Calculated properties

## Ti4PtLi intermetallic (P4/mmm)
BEEF-vdW results
near-Fermi-level density of states (DOS, window half-width ≈ 0.2 eV): 0.597 states/eV per atom

## AlMo4SiN2 (P-6m2), in the Ti4AlSiN2 lattice
rev-vdW-DF2 results
near-Fermi-level density of states (DOS, window half-width ≈ 0.2 eV): 0.975 states/eV per atom

## ZnC2N2S2 (C2/m)
BEEF-vdW results
atomic volume: 19 Å³/atom

## LaAgIn5 intermetallic (P4/mmm)
SevenNet-l3i5 (machine-learned potential) results
K0: 51 GPa

## Ga2CuAsS2 (I-4m2), [100] axis strained by +2%, remaining dimensions unchanged
DFT-PBEsol results
remark: without LO-TO splitting
highest-frequency Γ mode without LO–TO splitting: 335 cm^-1

## indium gallium aluminum phosphide InGaAl2P4 (Cm)
DFT-r2SCAN results
calculated minimum direct band gap: 2.080 eV

## LaIrCo2 intermetallic (C2/m)
DFT-r2SCAN results
remark: without LO-TO splitting
highest-frequency Γ mode without LO–TO splitting: 258 cm^-1

## A15 V3Sb (Pm-3n)
DFT-PBEsol results
remark: without LO-TO splitting
highest-frequency Γ mode without LO–TO splitting: 279 cm^-1

## YFe2Ga2C (P4/mmm), +1.5% biaxial strain in the (001) plane
PBEsol+DMFT results
calculated Eg: 0.0 eV

## Nb2VCN2 (Amm2), in the TaNb2CN2 lattice
DFT-r2SCAN results
mean NN distance: 2.216 Å
average V-site bond length (6 nearest neighbors): 2.205 Å

## Hf3ZrV2N6 (P-6m2)
MACE-MPA-0 (machine-learned potential) results
atomic volume: 11 Å³/atom

## Al4NSb3 (I-42m), uniaxial strain ∥ [110]: +3%
DFT-r2SCAN results
atomic volume: 23 Å³/atom